{"formula": "tetragonal BaPt4Sn2", "sg": "I4/mcm", "xc": "DFT (r2SCAN)", "average Ba Bader charge [e]": 1.31, "average Pt Bader charge [e]": -0.74, "average Sn Bader charge [e]": 0.83}
{"formula": "Ag5V12O32", "sg": "Cm", "xc": "hybrid DFT (HSE06)", "theoretical band-gap energy [eV]": 0.0}
{"formula": "tetragonal BaCdSbH", "sg": "P4/nmm", "xc": "hybrid DFT (HSE06)", "theoretical band-gap energy [eV]": 0.4}
{"formula": "monoclinic V6Ru5Rh", "sg": "C2/m", "xc": "DFT (r2SCAN)", "volume [Å³ per atom]": 13}
{"formula": "orthorhombic Ti6AlC4", "sg": "Cmcm", "xc": "DFT (r2SCAN)", "CIE 1976 lightness": 74, "CIE a*": 1, "b* coordinate in CIELAB colour space": 0.00, "chroma (C*ab)": 1}
{"formula": "half-Heusler ScRhTe", "xc": "DFT (r2SCAN)", "electron band mass [m_e]": 0.57}
{"formula": "SrAg5Al2", "sg": "Immm", "xc": "DFT (r2SCAN)", "absorption cross section per unit volume of a small sphere in water from 400 to 700 nm [μm²/μm³]": 34, "absorption cross section per unit volume of a small sphere in water from 700 to 1350 nm [μm²/μm³]": 2.8}
{"formula": "C5H6O4", "sg": "P-1", "xc": "r²SCAN+rVV10", "conduction-band density-of-states effective mass [m_e]": 7.0, "300 K effective density of conduction-band states NC [cm⁻³]": 4.6e+20, "energy of the next conduction band above the lowest one [eV]": 0.04, "hole effective mass mh* [m_e]": 7.0, "valence band DOS mass [m_e]": 13, "valence-band effective DOS at 300 K [cm⁻³]": 1.2e+21}
{"formula": "Sr2Au3Bi", "sg": "Fmmm", "xc": "DFT (r2SCAN)", "Drude plasma frequency [eV]": 3.10, "r.m.s. Fermi speed [×10⁵ m/s]": 5.72, "ρ0λ product [×10⁻¹⁶ Ω m²]": 35.0, "lowest plasma frequency ωp [eV]": 0.78, "largest principal plasma frequency [eV]": 3.82, "electrical resistivity times electron mean free path (ρ·λ) for transport along the best axis [×10⁻¹⁶ Ω m²]": 21.6}
{"formula": "trigonal LiGaPaBr6", "sg": "P-31c", "xc": "r²SCAN+rVV10 shifted to the HSE06 gap", "zero-frequency electronic refractive index": 1.89, "ion-clamped dielectric constant": 3.56, "optical constant n at 589 nm": 1.93, "optical birefringence (λ → ∞)": 0.002, "birefringence Δn at 589 nm": 0.000, "Abbe value": 28}
{"formula": "monoclinic C12H10Br2N2", "sg": "P2_1/c", "xc": "r²SCAN+rVV10 shifted to the HSE06 gap", "zero-frequency electronic refractive index": 1.89, "ion-clamped dielectric constant": 3.56, "optical constant n at 589 nm": 1.96, "optical birefringence (λ → ∞)": 0.294, "birefringence Δn at 589 nm": 0.353, "Abbe value": 17}
{"formula": "cubic PtRh5Se8", "sg": "F-43m", "xc": "DFT (r2SCAN)", "real dielectric function ε1(633 nm)": 6.1, "optical dielectric constant (imaginary part, 633 nm)": 18}
{"formula": "triclinic K6TcF12", "sg": "P-1", "xc": "DFT (r2SCAN)", "enthalpy of formation [eV atom⁻¹]": -2.6}
{"formula": "hexagonal La2Mg6In3", "sg": "P-62m", "xc": "DFT (r2SCAN)", "unscreened free-carrier plasma energy ħω_p [eV]": 2.93, "minimum unscreened plasma energy over polarizations [eV]": 2.76, "energy of the lowest plasmon mode [eV]": 11.25, "−Re(ε)/Im(ε) at a wavelength of 633 nm": 0.30, "total solar absorptance of an opaque surface [%]": 39, "VLT (10 nm film) [%]": 25}
{"formula": "tetragonal CaMg30NiO32", "sg": "P4/mmm", "xc": "r²SCAN+U", "magnitude of the Ni quadrupole coupling constant [MHz]": 3.78, "highest nuclear quadrupole resonance frequency of nickel [MHz]": 1.89}
{"formula": "triclinic C10H8MnN14", "sg": "P-1", "xc": "DFT (r2SCAN)", "site-averaged Mn spin moment (incl. induced contributions) [μB]": 4.95}
{"formula": "monoclinic Na2CdRh2O6", "sg": "C2/m", "xc": "hybrid DFT (HSE06)", "theoretical Eg (direct) [eV]": 0.92}
{"formula": "Sr2Pd6GaSi", "sg": "C2/m", "xc": "DFT (r2SCAN)", "volume [Å³ per atom]": 20}
{"formula": "YScRuRh", "sg": "P4mm", "xc": "DFT (r2SCAN)", "reflectance at 450 nm [%]": 37, "reflectance at 550 nm [%]": 43, "reflectance at 633 nm [%]": 50, "reflectance at 650 nm [%]": 52}
{"formula": "orthorhombic Y2AuSi3", "sg": "Fmmm", "xc": "DFT (r2SCAN)", "Y 4d contribution to N(EF) in states per eV per Y atom": 0.65, "Au 5d contribution to N(EF) in states per eV per Au atom": 0.077, "Si 3p contribution to N(EF) in states per eV per Si atom": 0.094}
{"formula": "RbBa(NH2)3", "sg": "C2/c", "xc": "DFT (r2SCAN)", "H 1s electron count per atom (filled states)": 0.4, "hydrogen 1s band centre (filled states only, valence band top at zero) [eV]": -5.65}
{"formula": "monoclinic PbCdI2Br2", "sg": "C2/m", "xc": "r²SCAN+rVV10", "electron effective mass along b [m_e]": 0.45, "electron effective mass at 18° from c* [m_e]": 0.46, "electron effective mass at 18° from the a axis [m_e]": 0.95}
{"formula": "NaSr2AcF8", "sg": "Pmmm", "xc": "r²SCAN + SOC", "r2SCAN gap with SOC [eV]": 6.50}
{"formula": "CsInBrCl", "sg": "R3m", "xc": "r²SCAN+rVV10 shifted to the HSE06 gap", "real part of the refractive index at 589 nm with the electric field perpendicular to c": 1.96, "RI at 589 nm (along c)": 2.00}